At the DFT-PBEsol level, Sn3HfGe2Si2O16 (space group No. 1) (remark: doubtful: the cell and its end members may not have kept one structure) shows a mixing energy relative to Sn2GeSiO8 and Hf2GeSiO8 in the C2 structure of 10.88 meV per atom.